| Crystal | Symmetry | Case | Functional | Remark | Result |
|---|---|---|---|---|---|
| CrPO5 | - | S substituting for P in a sheet, 1 in 4 | r²SCAN | - | work function 5.99 eV |
| Ca₂MgIn₆(101̄0) | P3̄m1, no. 164 | d_slab = 11.1 Å | rev-vdW-DF2 | doubtful: it includes the strain energy of another functional's geometry | surface energy 0.61 J/m² |
| double perovskite Sr₂ScNbO₆ | P2₁/c, no. 14 | - | HSE | - | calculated widest gap near the Fermi level 4.629 eV; calculated gap between filled and empty levels 4.629 eV |
| NaO₂Cl(100) | C2/c, no. 15 | d_slab = 14.5 Å | HSE | - | surface energy 0.15 J/m² |
| NaFeH₃(112̄0) | P6₃/mmc, no. 194 | d_slab = 5.0 Å | PBEsol+SOC | - | surface energy 0.41 J/m² |
| Fe2Pd6Ag | C2/m | (001) surface, 7.6 Å film | GGA-PBEsol | - | surface energy 2.12 J/m² |
| Ni2Cu | I41/amd | - | vdW-DF2 | - | density of states within about 0.4 eV of the Fermi level 1.323 states/eV per atom; spin polarisation near the Fermi level -42.96 %; largest spin moment on one atom 0.432 μB |
| La₂Ni₄AuSb₃ | P4̄m2, no. 115 | Cd substituting for Au, 1-in-4 replacement | r²SCAN | - | density of states within about 0.4 eV of the Fermi level 0.542 states/eV per atom |
| InGaP2 | P3m1 | (11-20) surface, 4.0 Å film | GGA-PBEsol | - | electron affinity 3.84 eV |
| CuPSe | Pnma, no. 62 | Zn substituting for Cu, 1-in-8 replacement | r²SCAN | - | substitution energy -0.38 eV |
| La2IrPd | P4/mmm | - | r²SCAN | - | density of states within about 0.2 eV of the Fermi level 0.553 states/eV per atom; mean Fermi velocity 5.287 10⁵ m/s |
| Ge₃Si | P2₁/m, no. 11 | P substituting for Ge (site 1 of 3), 1-in-48 replacement | r²SCAN | - | lattice constant a 6.503 Å; lattice constant b 3.970 Å; lattice constant c 6.815 Å; mean distance from the doped site to its 4 nearest neighbours 2.394 Å; change in volume per atom -0.191 % |
| RbLiCl₂(100) | Cmcm, no. 63 | d_slab = 4.1 Å | HSE | - | mean distance to the nearest neighbour 2.470 Å; distance between the film's outermost nuclei 5.235 Å; shortest distance between two atoms 2.230 Å |
| InSbO₃ | R3̄, no. 148 | two-dimensional structure, 3L | HSEsol | - | calculated band gap 4.21 eV |
| MnPdGa₂(110) | P4/mmm, no. 123 | d_slab = 3.9 Å | DFT-LDA | - | work function 4.65 eV |
| InBiS | C2/m, no. 12 | two-dimensional structure, 1L | MS-PBEl | - | ionization potential 4.74 eV |